Calculated properties

[r²SCAN] TaV8Mo (space group C2/m): average DOS within approximately ±0.2 eV of the Fermi level = 1.346 states/eV per atom
[revTPSS] Pd1 Pt1 Se4 (space group Pca2_1): average DOS within approximately ±0.4 eV of the Fermi level = 0.619 states/eV per atom
[PBEsol] Bi1 Cu3 (space group I4/mmm) (remark: without LO-TO splitting): highest optical phonon frequency at Γ = 161 cm⁻¹
[rVV10] S3 Se1 Ti1 W1 (space group P3m1), on the lattice of NbWS3Se: incompressibility = 48 GPa
[HSE06] Ca1 Cu1 O2 (space group Cmmm), +1% uniaxial strain along [001]: energy difference ΔE with respect to the unstrained lattice = 0.724 meV atom⁻¹, σ (uniaxial, tension positive) = 1.924 GPa
[PBEsol] Mg2ScVO6 (space group R3): static dielectric constant = 19.5
[PBEsol] Al2 Pd5 U1 (space group I4/mmm): formation energy per atom = -0.66 eV per atom
[HSE06] Nb3 S7 Te1 W1 (space group Pm), at 1.5 GPa: calculated VBM–CBM gap = 0.00 eV
[r2SCAN+D3(BJ)] CuInBr4 (space group C2/m): shortest Cu nearest-neighbour distance = 2.666 Å, maximum distance from Cu to its first-shell neighbors = 2.693 Å
[LDA] GeSi7C2 (space group Imm2), at 3 GPa: average DOS within approximately ±0.2 eV of the Fermi level = 0.228 states/eV per atom
[HSE06] Ni3 Pt2 Rh1 (space group P3m1): total magnetic moment per atom = 0.79 μB per atom
[PBEsol] Li2ThBi2 (space group P-3m1): formation energy per atom = -0.57 eV per atom
[r²SCAN] Ir1 Ni1 Pd3 (space group Cm): average DOS within approximately ±0.2 eV of the Fermi level = 1.227 states/eV per atom, spin polarisation near the Fermi level = -7.60 %, maximum local spin moment = 0.931 Bohr magnetons
[r²SCAN] Ni5RuAl6 (space group Cmmm): average DOS within approximately ±0.4 eV of the Fermi level = 0.453 states/eV per atom, Hill shear modulus = 64.20 GPa, polycrystalline Young's modulus (Hill) = 172.4 GPa, ν_VRH = 0.343, isotropic aggregate V_P = 6.477 km s⁻¹, transverse sound velocity v_t of the polycrystalline aggregate = 3.166 km s⁻¹
[PBEsol] Ga5 Mn2 Ti1 (space group I4/mmm): formation energy per atom = -0.30 eV per atom
[r²SCAN] Ge4 S1 Sn2 Te5 (space group P3m1): incompressibility = 31 GPa